Calculations on m-Hf0.25Zr0.75O2 (space group P21/c) with uncompensated oxygen vacancies at 4.69% of oxygen sites (zero pressure, one Zr24Hf8O61 SQS) with HSE06 (remark: not checked against measurements) yield a computed band gap (counting any defect levels) of 1.57 eV.